## HfSbSe4 (C2/m)
r2SCAN+rVV10 results
bulk interlayer spacing: 6.19 Å
minimum interlayer atom–atom distance: 3.66 Å

## MoV2Te6 (C2/m)
r2SCAN+rVV10 results
bulk interlayer spacing: 6.56 Å
minimum interlayer atom–atom distance: 3.65 Å